PBEsol gives GeSiN2O (P21) (+1.5% biaxial strain in the (010) plane, other dimensions held) an energy relative to the unstrained cell of 4.139 meV/atom and a mean in-plane stress, positive in tension of 3.859 GPa.
PBEsol gives PbSn4Se5 (No. 139) (+1.6% (001) biaxial strain, out-of-plane dimension fixed) an energy relative to the unstrained cell of 6.123 meV/atom and a mean in-plane stress, positive in tension of 2.235 GPa.
PBEsol gives Al2PAs (R3m) (+2.4% biaxial strain in the (0001) plane, other dimensions held) an energy relative to the unstrained cell of 14.21 meV/atom and a mean in-plane stress, positive in tension of 4.224 GPa.
SevenNet-l3i5 (machine-learned potential) predicts that rhombohedral Cr2Se3 (No. 148) (biaxial ε_∥ = -1.2%, (0001) plane) has an energy relative to the unstrained cell of 1.924 meV/atom and a mean in-plane stress, positive in tension of -1.254 GPa.
PET-MAD-S 1.6 (machine-learned potential) gives La3YO6 (P3m1) (+0.5% biaxial strain in the (0001) plane) an energy relative to the unstrained cell of 0.587 meV/atom and a mean in-plane stress, positive in tension of 1.209 GPa.
PBE gives ordered AlTe0.25Se0.25S0.5 (No. 156) (biaxial ε_∥ = +0.5%, (0001) plane) (remark: doubtful: it includes the strain energy of another functional's geometry) an energy relative to the unstrained cell of -1.768 meV/atom.
MEAM (force field) gives B2 CoFe (biaxial ε_∥ = -2.4%, (001) plane) an energy relative to the unstrained cell of 5.482 meV/atom and a mean in-plane stress, positive in tension of -2.823 GPa.
PBEsol predicts that a sheet of HfNbSeSTe2 (+4.8% uniaxial strain in its plane, at right angles to a shortest lattice vector, other dimensions held) has an energy relative to the unstrained cell of 14.81 meV/atom and a uniaxial stress, positive in tension of 2.607 N/m.
MACE-MPA-0+D3(BJ) (machine-learned potential) gives W3MoSe8 (P-6m2) (-1% biaxial strain in the (0001) plane) an energy relative to the unstrained cell of 2.833 meV/atom and a mean in-plane stress, positive in tension of -2.261 GPa.
MACE-MPA-0 (machine-learned potential) gives Gd2CuO4 (No. 139) (-0.5% strain applied along the [110] axis) an energy relative to the unstrained cell of 0.281 meV/atom and a uniaxial stress, positive in tension of -1.388 GPa.
PBE gives MgZn3O4 (Pmm2) (-1.5% biaxial strain in the (001) plane) an energy relative to the unstrained cell of 1.923 meV/atom and a mean in-plane stress, positive in tension of -1.607 GPa.
PBE predicts that cubic BaTiO3 (No. 221) (+1.5% shear deformation between [110] and [001]) (remark: doubtful: it includes the strain energy of another functional's geometry) has an energy relative to the unstrained cell of 1.158 meV/atom.
PBE predicts that α-GaPO4 (No. 152) (biaxial ε_∥ = -2%, (0001) plane) has an energy relative to the unstrained cell of 3.058 meV/atom and a mean in-plane stress, positive in tension of -1.483 GPa.
MACE-MPA-0 (machine-learned potential) gives Sr2ZrRuO6 (No. 87) (+1.6% strain applied along the [001] axis) an energy relative to the unstrained cell of 2.368 meV/atom and a uniaxial stress, positive in tension of 3.477 GPa.
SevenNet-l3i5 (machine-learned potential) predicts that Si3C5 (No. 215) (-2.25% (001) biaxial strain, out-of-plane dimension fixed) has an energy relative to the unstrained cell of 19.33 meV/atom and a mean in-plane stress, positive in tension of -15.29 GPa.
PBE+D4 gives Te-I (biaxial ε_∥ = +1%, (0001) plane) an energy relative to the unstrained cell of 0.856 meV/atom and a mean in-plane stress, positive in tension of 0.415 GPa.
MACE-MPA-0 (machine-learned potential) predicts that EuCdZnP2 (No. 156) (biaxial ε_∥ = -1.5%, (11-20) plane) has an energy relative to the unstrained cell of 3.459 meV/atom and a mean in-plane stress, positive in tension of -1.729 GPa.
SevenNet-0 (machine-learned potential) predicts that monoclinic HfO2 (+1.5% (001) biaxial strain, out-of-plane dimension fixed) has an energy relative to the unstrained cell of 7.806 meV/atom and a mean in-plane stress, positive in tension of 6.940 GPa.
PET-MAD-S 1.6 (machine-learned potential) gives MgSiAs2O8 (No. 38) (-1% strain applied along the [010] axis) an energy relative to the unstrained cell of 1.054 meV/atom and a uniaxial stress, positive in tension of -3.004 GPa.
PET-OMat-S (machine-learned potential) gives a freestanding sheet of AsI3 (+0.5% in-plane biaxial strain) an energy relative to the unstrained cell of 0.202 meV/atom and a mean in-plane stress, positive in tension of 0.111 N/m.
PET-OMat-S (machine-learned potential) gives AgPd (No. 156) (+2.4% (11-20) biaxial strain, out-of-plane dimension fixed) an energy relative to the unstrained cell of 14.70 meV/atom and a mean in-plane stress, positive in tension of 5.564 GPa.
PBE predicts that RuIr3O8 (No. 148) (biaxial ε_∥ = +2%, (11-20) plane) has an energy relative to the unstrained cell of 12.28 meV/atom and a mean in-plane stress, positive in tension of 9.937 GPa.
PET-OMat-S (machine-learned potential) gives Ba2TiSnO6 (No. 25) (+0.5% strain applied along the [001] axis) an energy relative to the unstrained cell of 0.148 meV/atom and a uniaxial stress, positive in tension of 0.669 GPa.
PBEsol gives ordered Mg0.4Zn0.6O (No. 44) (-3% strain applied along the [100] axis) an energy relative to the unstrained cell of 4.227 meV/atom and a uniaxial stress, positive in tension of -3.751 GPa.
rev-vdW-DF2 gives ordered MoS1.5Se0.5 (No. 156) (+1.5% strain applied along the [1-100] axis) an energy relative to the unstrained cell of 2.467 meV/atom and a uniaxial stress, positive in tension of 2.792 GPa.
EAM (force field) predicts that Fe (No. 225) (+1.6% (001) biaxial strain, out-of-plane dimension fixed) has an energy relative to the unstrained cell of 4.231 meV/atom and a mean in-plane stress, positive in tension of 3.377 GPa.
PET-OMat-S (machine-learned potential) gives ordered Ta0.5Nb0.5P (No. 44) (+1.5% shear deformation between [010] and [100]) an energy relative to the unstrained cell of 2.131 meV/atom and a shear stress of 2.750 GPa.
CHGNet 0.3.0 (machine-learned potential) predicts that a freestanding sheet of Ta4MoS10 (+1.6% in-plane biaxial strain) has an energy relative to the unstrained cell of 5.000 meV/atom and a mean in-plane stress, positive in tension of 1.513 N/m.
SevenNet-0 (machine-learned potential) gives ordered HfVSi1.5Ge0.5 (No. 6) (biaxial ε_∥ = +0.8%, (001) plane) an energy relative to the unstrained cell of 0.619 meV/atom and a mean in-plane stress, positive in tension of 0.769 GPa.
r2SCAN gives zinc-blende AlP (No. 216) (+2.25% (001) biaxial strain, out-of-plane dimension fixed) an energy relative to the unstrained cell of 12.35 meV/atom and a mean in-plane stress, positive in tension of 4.206 GPa.
PET-OMat-S (machine-learned potential) predicts that NiCuAl2 (No. 10) (biaxial ε_∥ = +0.5%, (001) plane) has an energy relative to the unstrained cell of 0.517 meV/atom and a mean in-plane stress, positive in tension of 1.254 GPa.
SevenNet-0 (machine-learned potential) predicts that ZnTe (biaxial ε_∥ = -1%, (001) plane) has an energy relative to the unstrained cell of 0.851 meV/atom and a mean in-plane stress, positive in tension of -0.463 GPa.